Calculated properties

formula	space group	measured	theory	remark	result
LiPbI3	P21/m	-	G0W0 with spin-orbit coupling	-	calculated band-gap energy 3.4 eV
Cd$_{31}$MnO$_{16}$Te$_{16}$	C2, no. 5	-	DFT (r2SCAN)	the magnetic order is undecided	maximum on-site magnetic moment 3.87 μB; magnetic polarization J 0.04 T; energy by which FM order is favored over the best competing order 0.0 meV per magnetic atom
Sr7Al16SnSi16O64	P-3	-	DFT (r2SCAN)	-	D$_{calc}$ 3.08 g/cc; ΔE vs. competing phases 14 meV/atom; atomization energy per atom 6.38 eV atom⁻¹
Ca2Co2Br	P63/mmc	-	DFT (r2SCAN)	the magnetic order is undecided	maximum on-site magnetic moment 1.62 μB; magnetic polarization J 0.24 T; spin polarization ratio at the Fermi energy (absolute value) 2 %; energy by which FM order is favored over the best competing order 1 meV per magnetic atom
Sc$_4$AsSe$_4$(001) surface	I4/m, no. 87	-	DFT (r2SCAN)	on (001), N next to Sc, H to As	energy of dissociatively adsorbed NH$_3$ with adjacent fragments, using the r²SCAN functional -0.04 eV
YMgNi	Cmcm, no. 63	-	DFT (r2SCAN)	-	net magnetization 0.0 μ_B/atom
danburite (CaSi$_2$B$_2$O$_8$)	-	bulk modulus = 113.6 GPa (danburite, single crystal, isothermal, K' fixed at 4, single-crystal X-ray diffraction)	DFT (r2SCAN)	-	B$_0$ 111 GPa
Ag$_2$HgGeTe$_4$(110) surface	I$\bar{4}$, no. 82	-	DFT (r2SCAN)	on (110), next to Ag, Hg and Te	energy of dissociatively adsorbed H$_2$ with adjacent fragments, using the r²SCAN functional 0.51 eV